DFT results

When Rb2MnI5Br (I4mm, No. 107) is calculated with r2SCAN, the mean atomic volume is 39.1 A^3/atom.
We ran MACE-MPA-0 (machine-learned potential) on Si2Ge3C (Imm2, No. 44) (+0.5% biaxial strain in the (001) plane) and found that its strain energy is 0.247 meV per atom and its avg. in-plane stress (+ = tension) is 0.444 GPa.
When ordered Mo0.75W0.25Se3 (R-3, No. 148) is calculated with PBEsol, the G_H is 63.85 GPa, the polycrystalline Young's modulus (Hill) is 156.1 GPa, the largest normal-mode wavenumber at the simulation cell's Brillouin-zone center is 268.0 cm^-1, the mixing energy relative to WSe3 and MoSe3 in the Im-3 structure is 0.221 meV per atom, the Hill-averaged Poisson ratio is 0.223 and the longitudinal wave velocity of the polycrystalline aggregate is 5.093 km s⁻¹.
When Ba2SrB2O6 (R-3m) is calculated with TASK, the average electron effective mass is 0.63 m_0.